Simulation summary

Q: What does PBE give for Fe<sub>2</sub>PtNi<sub>5</sub> (Pmmm) (-3% biaxial strain parallel to (001))?
A: The theoretical band gap is 0.00 eV.

Task: estimate the HSE06@PBE result for β-silicon nitride (+1% biaxial strain parallel to (0001)).
Answer: theoretical band gap 5.86 eV
As measured, unstrained Si3N4 (amorphous) has a band gap of 5.0 eV (stoichiometric).

Task: estimate the WC result for InSc<sub>3</sub>O<sub>6</sub> (Cm).
Answer: theoretical band gap 3.24 eV

Task: estimate the r2SCAN result for CdHgW<sub>2</sub>O<sub>8</sub> (P2).
Answer: theoretical band gap 2.60 eV